formula & space group & functional & remark & enthalpy of mixing ΔH_mix from the P2/m end members ZrTa2Mo3C6 and ZrNb2Mo3C6 [meV atom⁻¹] \\
\hline
ZrTaNbMo3C6 & Pm & GGA-PBE & doubtful: it includes the strain energy of another functional's geometry & -0.393 \\